graphitic zinc oxide by r2SCAN → E_f -1.58 eV atom⁻¹; vs measured: ZnO (P63mc): formation enthalpy = -348 kJ/mol (298 K)
potassium bismuthate in R-3, #148 by r2SCAN → crystallographic density Dx 5.75 g/cm^3, E_compound − E_competing phases -55 meV/atom, E_coh per atom 3.62 eV atom⁻¹
InAlO3 in Pnma, #62 by HSE06 with spin-orbit coupling → ΔEg (smallest vertical gap minus band gap, HSE06 with SOC) 0.02 eV, Eg(HSE06) − Eg(HSE06+SOC) 0.00 eV
NaCaSb in F-43m, #216 by HSE06 → calculated band-gap energy 2.20 eV
Al3VO6 in R3, #146 by r2SCAN → E_f -3.10 eV atom⁻¹
V8O15 in C2/m by r2SCAN → weighted surface energy γ̄ (Wulff shape) 0.59 J/m2, Wulff area fraction of the main facet family 44 %, equilibrium crystal shape (ECS) flatness 1.64, elongation of the equilibrium crystal shape 1.02, energy of formation of a 5 nm nanocrystal -2.506 eV atom⁻¹
Mn2InTaO6 in R3, #146 by r2SCANh → calculated band-gap energy 3.33 eV
Be8B2Cl5F17 in Pm by r2SCAN → E_compound − E_competing phases 19 meV/atom
Mg3HfBe2B26 in P-1 by r2SCAN+rVV10 → incompressibility 180 GPa
Fe13Pt3 in Amm2, #38 by r2SCAN → cell volume per atom 12.7 Å³ per atom
KCuNi2O6 in Cmcm, #63 by r2SCAN → cell volume per atom 13.2 Å³ per atom
SrPbV2O8 in C2/c, #15 by r2SCAN+U → E_f -2.29 eV atom⁻¹